PBEsol on HSE06 geometries run on MgO (magnesium oxide), Hf-on-Mg substitution (Hf_Mg), charge +1, spin 1/2, about D4h symmetry, nucleus: Mg with 6 O at 2.08 to 2.14 Å, 3.02 Å from the atom with the most spin, mean of 4 alike (remark: not a gapped ground state in this method) finished: ²⁵Mg NQCC = 1.23 MHz, Voronoi atomic spin population ρ = 0.012 electrons
r2SCAN meta-GGA run on AlAs (F-43m) with Mg replacing 3.12% of the Al atoms (6.8×10²⁰ cm⁻³), non-SOC calculation, ordered array of neutral impurities, host at its undoped r2SCAN lattice constants (remark: the same calculation in HSE06 missed its lab check) finished: Drude effective mass for an equal density of holes in the rigid bands of the undoped host = 0.552 m_0, unscreened free-carrier plasma energy from rigid emptying of the undoped host's valence bands to the same hole concentration = 1.31 eV